Compound; Symmetry; Case; Functional; Remark; Result
Fe3Sn; P63/mmc; (0001) surface, film thickness 4.3 Å; GGA-PBEsol; -; net magnetic moment 1.8 μB per atom
PtCuAl4; I422; Cd substituting for Al, 1 in 16; PET-OMAD-S (machine-learned potential); -; substitution energy 0.6 eV
In2SeS; P63mc; two-dimensional (2D) nanosheet, 2 monolayers; HSE06@PBE; doubtful; ionization potential 6.5 eV
MgZn3S4; P3m1; neutral S vacancy (site 3 of 4), under +1% of biaxial strain in the (0001) plane, 32-atom cell; GGA-PBEsol; -; "mean outward shift of the defect site's first shell of neighbours -0.188 Å; largest shift of a host atom 0.868 Å"
Ba2MgInGe2; Pmm2; Mn substituting for Mg, 1 in 4; GGA-PBE; doubtful: it includes the strain energy of another functional's geometry; substitution energy 0.6 eV
BiCu; P63/mmc; neutral Bi vacancy, 32-atom cell, Bi-rich; r²SCAN; doubtful; formation energy 0.9 eV
RuPdSi4; R-3m; -; AM05; -; density of states within about 0.4 eV of the Fermi level 0.351 states/eV per atom
InGaSb2; P3m1; -; GGA-PBEsol; doubtful; "shear modulus (Hill average) 23.69 GPa; Young's modulus (Hill average) 60.63 GPa; elastic constant C11 78.89 GPa; elastic constant C12 31.45 GPa; elastic constant C13 23.81 GPa; elastic constant C33 97.18 GPa"
Si3C2Ge; I-4m2; (100) surface, film thickness 6.5 Å; GGA-PBEsol; -; work function 4.6 eV
TiO2; -; (110) film, about 8 Å thick, with S for the outermost O; RPBE; doubtful; density of states within about 0.2 eV of the Fermi level 0.267 states/eV per atom
TaSnS2Se2; Pm; two-dimensional (2D) nanosheet, 1 monolayer; r²SCAN+D3(BJ); -; cleavage energy 0.3 J/m²
rutile zinc(II) fluoride; -; Au incorporated on the Zn sublattice (Au_Zn), 1/8 substitution; r²SCAN; -; "net spin moment of the cell 1 μB; largest spin moment on one atom 0.669 μB"